Formula  Symmetry  Case  Method  κ_L [W m⁻¹ K⁻¹]  Phonon thermal conductivity of the isotopically pure crystal [W m⁻¹ K⁻¹]  Polycrystalline lattice thermal conductivity (100 nm grain size) [W m⁻¹ K⁻¹]  Phonon thermal diffusivity D_ph [mm²/s]  ρc_v [MJ/(m³ K)]  Anharmonic phonon linewidth as a percentage of phonon frequency (weighted by heat capacity)
AgSnO(PO4)  C2/c, #15  at 300 K  r2SCAN  2.4  2.4  2.1  1.0  2.36  3.4